Calculated properties

[PBEsol] HfO2: monoclinic HfO2 with 1 Ag, 2 N and 1 H added, and 3 O removed, structure 8f030b: energy relative to the initial configuration = -0.32 eV
[DFT (r2SCAN)] Si: silicon with 2 B added and 3 Si removed, in charge state −2, structure e47b83: energy relative to the initial configuration = -0.28 eV